{"compound": "AgY3Mg2", "space_group": "P4/mmm, tetragonal", "system": "(110) face, 10.4 Å film", "method": "BLYP", "WF [eV]": 2.45}
{"compound": "WNbS2Te2", "system": "nanosheet", "method": "DFT-PBEsol", "WF [eV]": 4.93}
{"compound": "AlFe2", "system": "thin film exposing the (0001) face, about 10 Å thick ({111} on the underlying cubic axes), with Mn for the outermost Fe", "method": "DFT-PBEsol", "WF [eV]": 3.56}
{"compound": "ScRuNiSi2", "space_group": "I-4m2", "system": "(100) surface, 7.7 Å film", "method": "hybrid DFT (HSE06)", "WF [eV]": 4.50}
{"compound": "AuBi2Te", "space_group": "R-3m", "system": "(11-20) surface, 6.3 Å film", "method": "DFT-PBEsol", "WF [eV]": 4.39}
{"compound": "Ga2Sr2BaSi2", "system": "thin film exposing the (010) face, about 12 Å thick (on the ordered crystal's own axes), with Na for the outermost Ba", "method": "hybrid DFT (HSE06)", "WF [eV]": 3.21}
{"compound": "MgSc2B6", "system": "(10-10) film, about 14 Å thick ({11-20} on the underlying hexagonal axes)", "method": "DFT (r2SCAN)", "WF [eV]": 3.77}
{"compound": "SnTi2Hf2S10", "system": "As_S defect (next to 1 Sn and 2 Ti) in a sheet, 1 in 30", "method": "WC", "remark": "doubtful", "WF [eV]": 6.12}
{"compound": "Zn5AuPd4", "space_group": "P4/mmm, tetragonal", "system": "(110) face, 8.1 Å film", "method": "DFT (r2SCAN)", "WF [eV]": 4.60}
{"compound": "Mo4VGe3", "space_group": "I4/mcm, tetragonal", "system": "(101) face, 4.3 Å film", "method": "DFT (r2SCAN)", "WF [eV]": 4.45}
{"compound": "Ag2Ba", "space_group": "P6/mmm, hexagonal", "system": "(11-20) face, 14.4 Å film", "method": "mBEEF", "WF [eV]": 2.94}
{"compound": "Pd6Ge2S", "space_group": "P-62m, hexagonal", "system": "(10-10) face, 6.0 Å film", "method": "DFT-PBEsol", "WF [eV]": 4.85}